- In-Sn compound In6Sn7 [R-3m, rhombohedral], (10-11) surface, 10.9 Å thick: DFT (PBEsol) (remark: doubtful: the cells may differ in a second way, such as a distortion that only some of them made, so their differences needn't come from the stated change) workfunction 3.99 eV
- Zr5Pb3 [P63/mcm], Ti substituting for Zr (8-fold site), 1 in 20: DFT (PBEsol) density of states within about 0.4 eV of the Fermi energy 0.729 states/eV per atom
- Rh-Ni compound Rh7Ni [Immm, orthorhombic]: PBEsol+DMFT largest long-lived d-shell local moment in the paramagnetic state 0.352 μB, maximum equal-time d-shell moment 1.338 μB, quasiparticle mass enhancement 1.410
- K3H2F [Immm, orthorhombic], (100) surface, 5.8 Å thick: r2SCAN meta-GGA ionization potential 3.62 eV